Relaxed structures from a DFT study of atomic H adsorbed on Rh(111) precovered with 1.9 (MeCp) per nm²

They can include metastable forms and reference structures, such as a clean host or a free molecule. Learned potentials proposed many of the starting structures, and made any amorphous part.

A slab (C18H22Rh100), relaxed in rev-vdW-DF2 with the first 50 atoms held:
140
Lattice="13.4753 0 0 -6.7377 11.67 0 0 0 25" pbc="T T F"
Rh 0 1.556 6
Rh 2.695 1.556 6
Rh 5.39 1.556 6
Rh 8.085 1.556 6
Rh 10.78 1.556 6
Rh -1.347 3.89 6
Rh 1.348 3.89 6
Rh 4.043 3.89 6
Rh 6.738 3.89 6
Rh 9.433 3.89 6
Rh -2.695 6.224 6
Rh 0 6.224 6
Rh 2.695 6.224 6
Rh 5.39 6.224 6
Rh 8.085 6.224 6
Rh -4.043 8.558 6
Rh -1.347 8.558 6
Rh 1.348 8.558 6
Rh 4.043 8.558 6
Rh 6.738 8.558 6
Rh -5.39 10.892 6
Rh -2.695 10.892 6
Rh 0 10.892 6
Rh 2.695 10.892 6
Rh 5.39 10.892 6
Rh 1.348 0.778 8.2
Rh 4.043 0.778 8.2
Rh 6.738 0.778 8.2
Rh 9.433 0.778 8.2
Rh 12.128 0.778 8.2
Rh 0 3.112 8.2
Rh 2.695 3.112 8.2
Rh 5.39 3.112 8.2
Rh 8.085 3.112 8.2
Rh 10.78 3.112 8.2
Rh -1.347 5.446 8.2
Rh 1.348 5.446 8.2
Rh 4.043 5.446 8.2
Rh 6.738 5.446 8.2
Rh 9.433 5.446 8.2
Rh -2.695 7.78 8.2
Rh 0 7.78 8.2
Rh 2.695 7.78 8.2
Rh 5.39 7.78 8.2
Rh 8.085 7.78 8.2
Rh -4.043 10.114 8.2
Rh -1.347 10.114 8.2
Rh 1.348 10.114 8.2
Rh 4.043 10.114 8.2
Rh 6.738 10.114 8.2
Rh 0.009 0.012 10.384
Rh 5.375 0.003 10.382
Rh 8.079 0.001 10.352
Rh 10.783 0.011 10.362
Rh -1.345 2.334 10.372
Rh 1.338 2.327 10.374
Rh 4.04 2.347 10.373
Rh 9.441 2.336 10.357
Rh 6.736 2.353 10.38
Rh -2.682 4.672 10.377
Rh -0.016 4.659 10.38
Rh 2.702 4.656 10.383
Rh 5.392 4.665 10.371
Rh 8.083 4.658 10.383
Rh -1.352 7.008 10.359
Rh 1.349 6.994 10.361
Rh 4.051 6.994 10.368
Rh 6.736 6.995 10.359
Rh 9.423 7.009 10.382
Rh -5.372 9.325 10.377
Rh -2.698 9.337 10.371
Rh -0.008 9.331 10.363
Rh 2.697 9.335 10.361
Rh 5.394 9.34 10.356
Rh -4.03 11.665 10.371
Rh 5.385 1.541 12.507
Rh 8.095 1.547 12.509
Rh 2.692 1.554 12.513
Rh 1.358 3.895 12.505
Rh 9.42 3.893 12.509
Rh -2.695 6.21 12.512
Rh -0.012 6.233 12.515
Rh 2.663 6.217 12.531
Rh 8.094 6.233 12.514
Rh 1.331 8.572 12.548
Rh 6.726 8.553 12.513
Rh -5.403 10.901 12.505
Rh 0.029 10.913 12.506
Rh 2.687 10.899 12.525
Rh 5.386 10.862 12.507
Rh 10.768 1.538 12.589
Rh 5.39 6.236 12.585
Rh -1.332 8.557 12.579
Rh 4.063 8.584 12.551
Rh 0.004 1.551 12.713
Rh -1.355 3.906 12.731
Rh 4.037 3.882 12.713
Rh 6.756 3.887 12.725
Rh -4.056 8.545 12.731
Rh -2.696 10.9 12.713
H 2.698 7.803 13.527
C 11.231 1.77 14.63
C 5.359 5.716 14.628
C -1.757 8.838 14.624
C 12.613 1.243 14.698
C 0.055 2.348 14.746
C 11.358 3.238 14.705
C 4.714 3.435 14.745
C 4.213 4.782 14.697
C 6.568 4.874 14.704
C -3.092 8.216 14.701
C -1.989 10.298 14.694
C -3.405 10.543 14.748
C 6.199 3.484 14.786
C -0.728 3.611 14.788
C -4.109 9.234 14.79
H 12.832 0.242 15.076
H 10.548 3.874 15.071
H 3.238 5.091 15.078
H 7.524 5.258 15.068
H -3.239 7.196 15.066
H -1.23 10.986 15.07
H 10.423 1.256 15.164
H 6.789 1.431 15.174
H 1.063 2.294 15.165
H 4.165 2.588 15.164
H 0.759 5.143 15.178
H 5.317 6.675 15.157
H -0.908 8.393 15.156
H 7.298 9.757 15.184
H -3.859 11.442 15.169
H 8.076 2.631 15.43
H -0.922 5.663 15.437
H 7.687 8.042 15.44
C 6.996 2.452 15.537
C -0.229 4.815 15.541
C 8.076 9.065 15.545
H 6.742 2.492 16.613
H -0.136 4.572 16.617
H -5.233 9.265 16.621

A slab (C18H22Rh100), relaxed in rev-vdW-DF2 with the first 50 atoms held:
140
Lattice="13.4753 0 0 -6.7377 11.67 0 0 0 25" pbc="T T F"
Rh 0 1.556 6
Rh 2.695 1.556 6
Rh 5.39 1.556 6
Rh 8.085 1.556 6
Rh 10.78 1.556 6
Rh -1.347 3.89 6
Rh 1.348 3.89 6
Rh 4.043 3.89 6
Rh 6.738 3.89 6
Rh 9.433 3.89 6
Rh -2.695 6.224 6
Rh 0 6.224 6
Rh 2.695 6.224 6
Rh 5.39 6.224 6
Rh 8.085 6.224 6
Rh -4.043 8.558 6
Rh -1.347 8.558 6
Rh 1.348 8.558 6
Rh 4.043 8.558 6
Rh 6.738 8.558 6
Rh -5.39 10.892 6
Rh -2.695 10.892 6
Rh 0 10.892 6
Rh 2.695 10.892 6
Rh 5.39 10.892 6
Rh 1.348 0.778 8.2
Rh 4.043 0.778 8.2
Rh 6.738 0.778 8.2
Rh 9.433 0.778 8.2
Rh 12.128 0.778 8.2
Rh 0 3.112 8.2
Rh 2.695 3.112 8.2
Rh 5.39 3.112 8.2
Rh 8.085 3.112 8.2
Rh 10.78 3.112 8.2
Rh -1.347 5.446 8.2
Rh 1.348 5.446 8.2
Rh 4.043 5.446 8.2
Rh 6.738 5.446 8.2
Rh 9.433 5.446 8.2
Rh -2.695 7.78 8.2
Rh 0 7.78 8.2
Rh 2.695 7.78 8.2
Rh 5.39 7.78 8.2
Rh 8.085 7.78 8.2
Rh -4.043 10.114 8.2
Rh -1.347 10.114 8.2
Rh 1.348 10.114 8.2
Rh 4.043 10.114 8.2
Rh 6.738 10.114 8.2
Rh -0.002 0.013 10.369
Rh 2.693 0.014 10.374
Rh -1.341 2.325 10.374
Rh 1.35 2.332 10.375
Rh 4.035 2.323 10.383
Rh 6.744 2.334 10.363
Rh 9.424 2.328 10.368
Rh 0.008 4.661 10.369
Rh 2.693 4.661 10.362
Rh 5.388 4.673 10.369
Rh 8.085 4.685 10.374
Rh 10.783 4.66 10.363
Rh -1.348 7 10.362
Rh 1.35 7.008 10.361
Rh 4.051 6.999 10.365
Rh 6.739 7.002 10.376
Rh 9.421 6.994 10.373
Rh -2.704 9.335 10.354
Rh 0.002 9.349 10.367
Rh 2.701 9.343 10.375
Rh 5.403 9.335 10.367
Rh 8.073 9.339 10.375
Rh -1.336 11.665 10.363
Rh 1.349 11.667 10.375
Rh 4.026 11.659 10.378
Rh 5.379 1.555 12.5
Rh 10.784 1.565 12.504
Rh -1.375 3.882 12.534
Rh 4.059 3.908 12.506
Rh 6.74 3.864 12.503
Rh 9.427 3.883 12.521
Rh -2.709 6.227 12.543
Rh 2.692 6.225 12.522
Rh 1.345 8.529 12.505
Rh -4.016 8.571 12.506
Rh -1.367 8.558 12.518
Rh 4.033 8.564 12.504
Rh -5.389 10.887 12.504
Rh -2.696 10.878 12.511
Rh 5.384 10.889 12.508
Rh 8.09 1.563 12.636
Rh 1.361 3.902 12.604
Rh 0.023 6.248 12.552
Rh 5.377 6.216 12.624
Rh -0.01 1.552 12.691
Rh 2.717 1.565 12.736
Rh 8.085 6.209 12.724
Rh 6.734 8.578 12.685
Rh -0.024 10.881 12.679
Rh 2.705 10.89 12.73
H -1.332 5.457 13.529
C 1.348 3.318 14.64
C 5.901 6.547 14.65
C 6.862 0.052 14.686
C 8.066 0.912 14.656
C 0.588 1.071 14.723
C 0.158 2.444 14.684
C 8.213 7.067 14.735
C 6.059 8.017 14.685
C 7.461 8.338 14.71
C 0.529 10.343 14.703
C 2.004 10.309 14.727
C 2.064 1.062 14.752
C 2.53 2.425 14.759
C 7.271 5.978 14.757
C 2.495 11.663 14.76
H 4.141 3.847 15.038
H -0.004 0.247 15.124
H 5.897 0.405 15.054
H 10.862 1.372 15.106
H -0.805 2.803 15.05
H 6.868 3.871 15.056
H 9.226 6.999 15.138
H 5.271 8.678 15.054
H 7.881 9.267 15.101
H -0.08 9.52 15.08
H 2.554 9.455 15.13
H 2.633 0.226 15.166
H 8.08 1.839 15.243
H 1.342 4.269 15.189
H 5.089 6.085 15.227
H 4.585 2.162 15.402
H 8.557 4.351 15.379
H 4.53 11.33 15.408
C 10.472 0.415 15.494
C 3.77 2.896 15.463
C 7.509 4.675 15.465
H 3.539 3.078 16.531
H 7.258 4.787 16.537
H 10.238 0.558 16.567

A slab (C18H22Rh100), relaxed in rev-vdW-DF2 with the first 50 atoms held:
140
Lattice="13.4753 0 0 -6.7377 11.67 0 0 0 25" pbc="T T F"
Rh 0 1.556 6
Rh 2.695 1.556 6
Rh 5.39 1.556 6
Rh 8.085 1.556 6
Rh 10.78 1.556 6
Rh -1.347 3.89 6
Rh 1.348 3.89 6
Rh 4.043 3.89 6
Rh 6.738 3.89 6
Rh 9.433 3.89 6
Rh -2.695 6.224 6
Rh 0 6.224 6
Rh 2.695 6.224 6
Rh 5.39 6.224 6
Rh 8.085 6.224 6
Rh -4.043 8.558 6
Rh -1.347 8.558 6
Rh 1.348 8.558 6
Rh 4.043 8.558 6
Rh 6.738 8.558 6
Rh -5.39 10.892 6
Rh -2.695 10.892 6
Rh 0 10.892 6
Rh 2.695 10.892 6
Rh 5.39 10.892 6
Rh 1.348 0.778 8.2
Rh 4.043 0.778 8.2
Rh 6.738 0.778 8.2
Rh 9.433 0.778 8.2
Rh 12.128 0.778 8.2
Rh 0 3.112 8.2
Rh 2.695 3.112 8.2
Rh 5.39 3.112 8.2
Rh 8.085 3.112 8.2
Rh 10.78 3.112 8.2
Rh -1.347 5.446 8.2
Rh 1.348 5.446 8.2
Rh 4.043 5.446 8.2
Rh 6.738 5.446 8.2
Rh 9.433 5.446 8.2
Rh -2.695 7.78 8.2
Rh 0 7.78 8.2
Rh 2.695 7.78 8.2
Rh 5.39 7.78 8.2
Rh 8.085 7.78 8.2
Rh -4.043 10.114 8.2
Rh -1.347 10.114 8.2
Rh 1.348 10.114 8.2
Rh 4.043 10.114 8.2
Rh 6.738 10.114 8.2
Rh 2.695 0.011 10.367
Rh 5.398 0.001 10.357
Rh 8.099 0.003 10.377
Rh 13.466 0.009 10.379
Rh -1.337 2.325 10.372
Rh 1.345 2.336 10.371
Rh 4.034 2.333 10.362
Rh 6.737 2.349 10.377
Rh 9.435 2.347 10.374
Rh 0.015 4.66 10.374
Rh 2.685 4.672 10.38
Rh 5.394 4.656 10.375
Rh 8.086 4.666 10.372
Rh 10.776 4.656 10.38
Rh -1.352 6.995 10.356
Rh 1.351 7.01 10.362
Rh 4.049 7.009 10.38
Rh 6.743 6.995 10.361
Rh 9.423 6.995 10.368
Rh -5.392 9.342 10.354
Rh -2.694 9.335 10.362
Rh 0.01 9.331 10.366
Rh 2.698 9.335 10.37
Rh 5.377 9.329 10.377
Rh 4.03 11.665 10.372
Rh 5.374 1.545 12.517
Rh 8.082 1.544 12.507
Rh 10.779 1.557 12.509
Rh -1.357 3.899 12.507
Rh 4.055 3.897 12.511
Rh -2.668 6.231 12.507
Rh -0.002 6.24 12.517
Rh 2.692 6.212 12.513
Rh 5.379 6.232 12.509
Rh 6.752 8.552 12.513
Rh -5.402 10.864 12.506
Rh -0.02 10.914 12.506
Rh 5.399 10.898 12.508
Rh 2.704 1.548 12.601
Rh 8.087 6.24 12.608
Rh -1.335 8.542 12.555
Rh -4.066 8.554 12.559
Rh 1.332 8.552 12.605
Rh -2.688 10.915 12.557
Rh -0.008 1.541 12.698
Rh 1.353 3.906 12.704
Rh 6.72 3.886 12.704
Rh 9.447 3.894 12.697
Rh 4.051 8.546 12.699
Rh 2.684 10.906 12.699
H -2.698 9.34 13.526
C 0.882 1.235 14.681
C 2.255 1.805 14.658
C -0.085 2.298 14.728
C 2.056 3.279 14.685
C 7.348 3.443 14.728
C 8.827 3.441 14.725
C 0.651 3.58 14.731
C 6.912 4.813 14.687
C 9.27 4.808 14.684
C 8.092 5.717 14.663
C 3.16 8.248 14.685
C 1.784 8.811 14.66
C 4.123 9.316 14.727
C 1.974 10.285 14.683
C 3.379 10.593 14.726
H 0.699 0.226 15.059
H -1.09 2.205 15.144
H 6.766 2.618 15.143
H 9.406 2.613 15.138
H 2.833 3.944 15.07
H 0.224 4.495 15.146
H 10.236 5.149 15.064
H 5.948 5.157 15.071
H 3.351 7.243 15.07
H 5.129 9.229 15.14
H 1.191 10.947 15.062
H 3.8 11.51 15.143
H 3.415 0.117 15.376
H 4.294 1.662 15.38
H 0.642 7.115 15.378
H 7.203 7.555 15.387
H 8.981 7.563 15.379
H -0.257 8.648 15.379
C 3.311 1.198 15.556
C 8.096 6.934 15.561
C 0.731 8.198 15.557
H 3.041 1.349 16.619
H 8.101 6.624 16.624
H 0.998 8.353 16.621

A slab (C18H22Rh100), relaxed in rev-vdW-DF2 with the first 50 atoms held:
140
Lattice="13.4753 0 0 -6.7377 11.67 0 0 0 25" pbc="T T F"
Rh 0 1.556 6
Rh 2.695 1.556 6
Rh 5.39 1.556 6
Rh 8.085 1.556 6
Rh 10.78 1.556 6
Rh -1.347 3.89 6
Rh 1.348 3.89 6
Rh 4.043 3.89 6
Rh 6.738 3.89 6
Rh 9.433 3.89 6
Rh -2.695 6.224 6
Rh 0 6.224 6
Rh 2.695 6.224 6
Rh 5.39 6.224 6
Rh 8.085 6.224 6
Rh -4.043 8.558 6
Rh -1.347 8.558 6
Rh 1.348 8.558 6
Rh 4.043 8.558 6
Rh 6.738 8.558 6
Rh -5.39 10.892 6
Rh -2.695 10.892 6
Rh 0 10.892 6
Rh 2.695 10.892 6
Rh 5.39 10.892 6
Rh 1.348 0.778 8.2
Rh 4.043 0.778 8.2
Rh 6.738 0.778 8.2
Rh 9.433 0.778 8.2
Rh 12.128 0.778 8.2
Rh 0 3.112 8.2
Rh 2.695 3.112 8.2
Rh 5.39 3.112 8.2
Rh 8.085 3.112 8.2
Rh 10.78 3.112 8.2
Rh -1.347 5.446 8.2
Rh 1.348 5.446 8.2
Rh 4.043 5.446 8.2
Rh 6.738 5.446 8.2
Rh 9.433 5.446 8.2
Rh -2.695 7.78 8.2
Rh 0 7.78 8.2
Rh 2.695 7.78 8.2
Rh 5.39 7.78 8.2
Rh 8.085 7.78 8.2
Rh -4.043 10.114 8.2
Rh -1.347 10.114 8.2
Rh 1.348 10.114 8.2
Rh 4.043 10.114 8.2
Rh 6.738 10.114 8.2
Rh 2.705 0.001 10.371
Rh 1.345 2.339 10.368
Rh 6.741 2.328 10.355
Rh 9.441 2.327 10.364
Rh 12.125 2.325 10.362
Rh 4.041 2.353 10.373
Rh -2.692 4.672 10.355
Rh 0.009 4.664 10.364
Rh 2.696 4.67 10.376
Rh 5.379 4.663 10.373
Rh 8.086 4.667 10.366
Rh -4.04 7.012 10.367
Rh -1.342 7.015 10.38
Rh 1.36 7 10.367
Rh 4.033 7.005 10.375
Rh 6.731 7 10.357
Rh -5.382 9.336 10.358
Rh -2.693 9.335 10.375
Rh -0.013 9.329 10.371
Rh 2.693 9.347 10.367
Rh 5.39 9.348 10.376
Rh -1.361 11.665 10.373
Rh 1.351 11.657 10.375
Rh 4.045 11.668 10.375
Rh 6.729 11.657 10.386
Rh 2.696 1.545 12.501
Rh 0.016 1.575 12.508
Rh 5.401 1.574 12.513
Rh 8.059 1.561 12.504
Rh -1.351 3.887 12.52
Rh -2.691 6.194 12.5
Rh -0.009 6.226 12.503
Rh 5.41 6.246 12.502
Rh 1.339 8.558 12.506
Rh 4.046 8.556 12.503
Rh 6.751 8.553 12.517
Rh -5.401 10.895 12.505
Rh 0.004 10.898 12.505
Rh 10.785 1.572 12.608
Rh 1.337 3.884 12.634
Rh 6.73 3.867 12.553
Rh 9.454 3.881 12.557
Rh 8.078 6.248 12.562
Rh -4.053 8.546 12.609
Rh 4.046 3.883 12.729
Rh 2.691 6.25 12.682
Rh -1.349 8.533 12.732
Rh -2.696 10.906 12.697
Rh 2.674 10.892 12.684
Rh 5.406 10.9 12.741
H 8.088 4.679 13.527
C 10.757 0.975 14.642
C -3.547 8.848 14.644
C 9.555 0.116 14.678
C 1.875 4.234 14.655
C 4.188 4.76 14.733
C 2.032 5.705 14.685
C 3.434 6.029 14.705
C -1.23 9.335 14.748
C -3.369 10.314 14.689
C 3.226 10.407 14.717
C 4.702 10.377 14.747
C -1.963 10.617 14.722
C 11.926 0.063 14.763
C 3.248 3.67 14.764
C -2.187 8.258 14.756
H 8.589 0.483 15.032
H -2.64 6.154 15.046
H 0.119 1.42 15.055
H 2.876 1.56 15.073
H 5.202 4.695 15.132
H 1.25 6.369 15.056
H 3.853 6.96 15.091
H 2.619 9.59 15.113
H -4.146 10.98 15.068
H -1.534 11.536 15.121
H 10.762 1.921 15.198
H 1.067 3.772 15.238
H -4.371 8.383 15.2
H -0.224 9.253 15.166
H 5.26 9.534 15.162
H 4.551 2.077 15.419
H -0.947 6.591 15.383
C 13.167 0.497 15.488
C 3.495 2.377 15.486
C -1.985 6.945 15.457
H -6.273 11.386 15.459
H 12.921 0.708 16.547
H -2.242 7.061 16.527
H 3.228 2.493 16.554

A slab (C18H21Rh100), relaxed in rev-vdW-DF2 with the first 50 atoms held:
139
Lattice="13.4753 0 0 -6.7377 11.67 0 0 0 25" pbc="T T F"
Rh 0 1.556 6
Rh 2.695 1.556 6
Rh 5.39 1.556 6
Rh 8.085 1.556 6
Rh 10.78 1.556 6
Rh -1.347 3.89 6
Rh 1.348 3.89 6
Rh 4.043 3.89 6
Rh 6.738 3.89 6
Rh 9.433 3.89 6
Rh -2.695 6.224 6
Rh 0 6.224 6
Rh 2.695 6.224 6
Rh 5.39 6.224 6
Rh 8.085 6.224 6
Rh -4.043 8.558 6
Rh -1.347 8.558 6
Rh 1.348 8.558 6
Rh 4.043 8.558 6
Rh 6.738 8.558 6
Rh -5.39 10.892 6
Rh -2.695 10.892 6
Rh 0 10.892 6
Rh 2.695 10.892 6
Rh 5.39 10.892 6
Rh 1.348 0.778 8.2
Rh 4.043 0.778 8.2
Rh 6.738 0.778 8.2
Rh 9.433 0.778 8.2
Rh 12.128 0.778 8.2
Rh 0 3.112 8.2
Rh 2.695 3.112 8.2
Rh 5.39 3.112 8.2
Rh 8.085 3.112 8.2
Rh 10.78 3.112 8.2
Rh -1.347 5.446 8.2
Rh 1.348 5.446 8.2
Rh 4.043 5.446 8.2
Rh 6.738 5.446 8.2
Rh 9.433 5.446 8.2
Rh -2.695 7.78 8.2
Rh 0 7.78 8.2
Rh 2.695 7.78 8.2
Rh 5.39 7.78 8.2
Rh 8.085 7.78 8.2
Rh -4.043 10.114 8.2
Rh -1.347 10.114 8.2
Rh 1.348 10.114 8.2
Rh 4.043 10.114 8.2
Rh 6.738 10.114 8.2
Rh -0.002 0.013 10.37
Rh 2.693 0.014 10.375
Rh 1.351 2.332 10.376
Rh 4.035 2.323 10.384
Rh 6.743 2.334 10.364
Rh 9.424 2.328 10.369
Rh 12.134 2.32 10.372
Rh 0.009 4.66 10.362
Rh 2.693 4.66 10.363
Rh 5.389 4.672 10.37
Rh 8.084 4.685 10.375
Rh 10.783 4.659 10.357
Rh -1.348 7.001 10.356
Rh 1.354 7.009 10.36
Rh 4.053 6.999 10.366
Rh 6.739 7.002 10.376
Rh 9.419 6.996 10.371
Rh -2.704 9.336 10.356
Rh 0.002 9.35 10.368
Rh 2.702 9.343 10.376
Rh 5.403 9.335 10.368
Rh 8.073 9.34 10.376
Rh -1.337 11.665 10.365
Rh 1.35 11.667 10.376
Rh 4.027 11.658 10.378
Rh 5.379 1.555 12.503
Rh 10.787 1.568 12.505
Rh -1.369 3.91 12.51
Rh 4.06 3.909 12.508
Rh 6.743 3.865 12.504
Rh 9.443 3.892 12.52
Rh -2.682 6.213 12.519
Rh -0.002 6.23 12.523
Rh 2.691 6.227 12.524
Rh -1.366 8.541 12.518
Rh 1.344 8.523 12.508
Rh -4.015 8.569 12.509
Rh 4.033 8.562 12.505
Rh -5.388 10.888 12.505
Rh -2.696 10.877 12.513
Rh 5.386 10.891 12.509
Rh 8.092 1.564 12.634
Rh 1.352 3.913 12.607
Rh 5.382 6.214 12.627
Rh -0.013 1.559 12.692
Rh 2.714 1.568 12.736
Rh 8.092 6.21 12.727
Rh 6.735 8.579 12.685
Rh -0.024 10.878 12.677
Rh 2.706 10.89 12.73
C 1.348 3.33 14.641
C 6.863 0.055 14.684
C 8.067 0.914 14.654
C 0.572 1.087 14.723
C 0.152 2.464 14.683
C 5.913 6.544 14.651
C 8.222 7.079 14.735
C 6.062 8.015 14.685
C 7.462 8.345 14.71
C 0.528 10.345 14.702
C 2.003 10.31 14.727
C 2.048 1.069 14.751
C 2.524 2.428 14.758
C 7.288 5.983 14.758
C 2.495 11.663 14.76
H -0.81 2.829 15.046
H 4.147 3.837 15.046
H -0.025 0.269 15.127
H 5.898 0.41 15.051
H 10.864 1.371 15.104
H 6.893 3.877 15.069
H 9.235 7.017 15.137
H 5.27 8.67 15.053
H 7.876 9.276 15.101
H -0.082 9.524 15.081
H 2.552 9.456 15.131
H 2.611 0.229 15.167
H 8.081 1.841 15.241
H 1.347 4.278 15.194
H 5.105 6.077 15.229
H 4.574 2.147 15.404
H 8.582 4.364 15.38
H 4.529 11.329 15.408
C 10.473 0.415 15.494
C 3.766 2.888 15.468
C 7.534 4.684 15.471
H 3.534 3.067 16.535
H 7.289 4.8 16.545
H 10.238 0.56 16.566
